Calculated properties

PBEsol run on Co5FeN2V2 [Fmmm] finished: mean distance from Co to its 2 nearest neighbours = 2.123 Å
PBE+D3(BJ) run on hcp potassium(0001) surface [P63/mmc], 11.7 Å film (remark: doubtful: it includes the strain energy of another functional's geometry) finished: surface energy = 0.1 J/m2 [experimental value: K (Im-3m): mean surface energy = 0.12 J/m²]
PBEsol run on skutterudite cobalt triantimonide, V_Co⁰, 32-atom cell, Sb-rich (remark: doubtful) finished: formation energy = 1.2 eV
HSE06 run on alpha-lead dioxide(1 0 0) surface, 10.1 Å film finished: ionization potential = 8.7 eV
r2SCAN+D3(BJ) run on Nb2PdS3Se3 [Cm] finished: lattice constant a = 12.22 Å, lattice constant b = 3.314 Å, lattice constant c = 10.05 Å, density = 5.621 g/cm³, mean distance to the nearest neighbour = 2.440 Å, β of the conventional cell = 114.9 °
PBEsol run on AgAlCu [P3m1], Ag_Al⁰, 27-atom cell finished: mean outward shift of the defect site's first shell of neighbours = 0.022 Å, largest shift of a host atom = 0.086 Å
PET-OMAD-S (machine-learned potential) run on HfN2Ti3 [Amm2] finished: formation energy = -1.4 eV/atom
AM05 run on Co3GePdSi3 [R3], Sb_Ge, 1 in 4 finished: density of states within about 0.4 eV of the Fermi level = 0.405 states/eV per atom
HSE06 run on HfO6Pb2Ti [Pm] finished: theoretical widest gap near the Fermi level = 3.677 eV, theoretical gap between filled and empty levels = 3.677 eV
PBE run on TiN, (110) film, about 8 Å thick, with Hf for the outermost Ti finished: mean distance to the nearest neighbour = 2.108 Å, height between the outermost atoms = 6.263 Å, distance from a replaced site to the nearest atom of the rest of the film = 2.132 Å
PBEsol run on Ba4OS3 [Pm-3m] finished: bulk modulus = 50 GPa
PBEsol run on B2CTe, nanosheet finished: lattice constant a = 3.057 Å, height between the outermost atoms = 3.062 Å
PBEsol run on In3SbAs2 [Cmc21] finished: shear modulus (Hill average) = 23.16 GPa, Young's modulus (Hill average) = 60.31 GPa, highest zone-centre vibration of the computed cell = 214.4 cm⁻¹, Poisson's ratio (Hill average) = 0.302, Vickers hardness (empirical estimate) = 3.498 GPa, longitudinal speed of sound in a polycrystal = 3.802 km/s
vdW-DF run on CaFe2P2(1 0 1) surface [I4/mmm], 7.1 Å film (remark: doubtful: it includes the strain energy of another functional's geometry) finished: surface energy = 1.6 J/m2
PBEsol run on Al2As3Ga(0 1 0) surface [Imm2], 12.2 Å film finished: electron affinity = 4.2 eV
PBE run on C2MoSi [P63mc], V_Mo⁰, 32-atom cell finished: mean outward shift of the defect site's first shell of neighbours = 0.146 Å, largest shift of a host atom = 0.174 Å